DFT results

compound  symmetry  method  remark  result
Ca5ZnGa2  I4/mcm, no. 140  DFT-r2SCAN  -  shear elastic modulus 15.8 GPa; modulus of elasticity in tension 40.3 GPa; Poisson ratio 0.28; density 2.85 g cm⁻³; bulk modulus of elasticity 30.1 GPa; universal anisotropy factor AU 1.2
PdPtAuIn  F-43m, no. 216  DFT-r2SCAN  -  R at λ = 450 nm 47 %; R at λ = 550 nm 54 %; R at λ = 633 nm 61 %; R at λ = 650 nm 61 %
TbBi2O4I  P4/mmm, no. 123  r2SCAN shifted to the HSE06 gap  -  RI (long-wavelength limit) 2.41; electronic dielectric constant 5.83; refractive index at a wavelength of 589 nm 2.56; long-wavelength refractive-index anisotropy 0.095; birefringence at 589 nm 0.122; threshold energy for direct absorption of 1 per micrometer 2.68 eV
Zr3Cr2Ga6  Pmmn, no. 59  DFT-r2SCAN  -  formation enthalpy -0.50 eV per atom
ordered Mg0.5Zn0.5Te  P-4m2, no. 115  r2SCAN+rVV10 shifted to the HSE06 gap  -  computed absorption onset relative to the band gap 0.04 eV; threshold energy for direct absorption of 10 per micrometer 3.47 eV; linear absorption coefficient (direct transitions, 589 nm) 0.00 per μm; theoretical maximum power conversion efficiency of a 0.5 μm thick solar cell from direct absorption 10.4 %
C5H4BrNO3  Pna21  r2SCAN+rVV10  -  average electron effective mass 5.60 mₑ
LaMg2Ga2  P4/mmm, no. 123  DFT-r2SCAN  -  formation enthalpy -0.48 eV per atom
GaTaO4  Pna21  DFT-r2SCAN  -  Ta NQCC (absolute value) 1600 MHz; max. NQR freq. (Ta) 331 MHz
CuSb2Xe2F16  P2_1/c, no. 14  r2SCAN+rVV10  -  electron effective mass me* at 7° to [101] 43 mₑ
Y3Sc4Ir4  Immm  DFT-r2SCAN  -  formation enthalpy -0.82 eV per atom
NaBi2US6  R3  r2SCAN+rVV10  -  average net Bader charge per Na atom 0.86 e; average net Bader charge per Bi atom 1.42 e; average net Bader charge per U atom 2.18 e; average net Bader charge per S atom -0.98 e
BaZnInBi2  C2/m, no. 12  r2SCAN+rVV10  -  shortest Zn–Zn bond length 2.56 angstrom; first-neighbor distance r(Zn–Bi) 2.86 angstrom; first-neighbor distance r(In–Bi) 3.03 angstrom; first-neighbor distance r(Ba–Bi) 3.57 angstrom
IrPt3B2  C2/m  DFT-r2SCAN  -  lightness in the CIE L*a*b* color space 76; a* value 0.00; CIELAB b* 3; chroma C* 3
NbAuAl  I4mm, no. 107  DFT-r2SCAN  -  formation enthalpy -0.33 eV per atom
La3Ag3In  C2/m, no. 12  DFT-r2SCAN  -  computed bandgap energy 0.00 eV
LiH2PO3  Pna2_1, no. 33  DFT-r2SCAN  -  bulk modulus B0 31 GPa
Y2RuIn3  P63/mmc  DFT-r2SCAN  -  atomic volume 22.5 Å^3/atom
AgCuOsCl6  P-31c, no. 163  DFT-r2SCAN  -  distance to the convex hull 34 meV per atom; cohesive energy (E_coh) 3.15 eV per atom; density 4.88 g cm⁻³; formation energy with SOC -0.636 eV per atom
Ag2ScAlTe4  I-4, no. 82  r2SCAN+rVV10  -  shear elastic modulus 10.0 GPa; modulus of elasticity in tension 28.0 GPa; Poisson ratio 0.40; density 5.20 g cm⁻³; bulk modulus of elasticity 46.8 GPa; universal anisotropy factor AU 0.61
BiFeF6  R-3, no. 148  r2SCAN+U  -  elastic stiffness C11 33.0 GPa; elastic stiffness C12 -9.0 GPa; elastic stiffness C13 15.9 GPa; elastic stiffness C33 57.4 GPa; elastic stiffness C44 35.1 GPa; elastic stiffness C14 -16.2 GPa
NdYBr5  P21/m  DFT-HSE06  4f moments left out  maximum absolute site-projected moment within Nd spheres 0.17 μ_B; maximum absolute site-projected moment within Y spheres 0.17 μ_B
NdCd  Pm-3m, no. 221  DFT-r2SCAN  -  elastic stiffness C11 65.5 GPa; elastic stiffness C12 45.4 GPa; elastic stiffness C44 32.3 GPa
Zn3FeO4  Amm2, no. 38  r2SCAN+U  -  bulk modulus B0 143 GPa
Sr6Ag5Ga  Immm, no. 71  DFT-r2SCAN  -  lightness in the CIE L*a*b* color space 70; a* value 1; CIELAB b* -9; chroma C* 9
LaCu2Ag  R-3m, no. 166  DFT-r2SCAN  -  R at λ = 450 nm 44 %; R at λ = 550 nm 54 %; R at λ = 633 nm 56 %; R at λ = 650 nm 58 %
Au3Ga2Al  Pmmn, no. 59  DFT-r2SCAN  -  bare plasma frequency ωpl 6.10 eV; Fermi velocity vF (rms) 9.47 ×10⁵ m/s; ρ·λ 13.4 ×10⁻¹⁶ Ω m²; minimum plasma frequency 5.65 eV; largest principal value of ωp 6.55 eV; product of bulk resistivity and mean free path (ρ0λ) along the optimal axis 12.1 ×10⁻¹⁶ Ω m²
FrPuO4  P4/mmm, no. 123  DFT-r2SCAN  -  computed bandgap energy 1.01 eV
LaCr2CmO6  Pmc2_1, no. 26  r2SCAN+U  -  Cr NQCC (absolute value) 0.711 MHz; max. NQR freq. (Cr) 0.360 MHz
Sr5O(AsO4)3  P6_3/m, no. 176  DFT-r2SCAN  -  As-site Vzz 0.92 ×10²¹ V/m²; electric field gradient asymmetry η at the arsenic nucleus 0.00; As NQCC (absolute value) 6.88 MHz; max. NQR freq. (As) 3.44 MHz
BaZnSnSb2  Cmc2_1, no. 36  r2SCAN+rVV10  -  bulk modulus B0 37 GPa
C14H12N6O6Zn  P21/c  r2SCAN+rVV10  -  formation enthalpy -0.36 eV per atom
V2IrSi2  P4/mbm, no. 127  DFT-r2SCAN  -  unscreened free-carrier plasma energy ħω_p 1.91 eV; minimum principal-axis bare plasma energy ħω_p,min 1.65 eV; lowest volume plasmon energy Ep 21.21 eV; solar absorptivity of the opaque material 49 %; visible light transmittance of a 10 nm film 20 %; energy width ΔE of the hyperbolic window 0.00 eV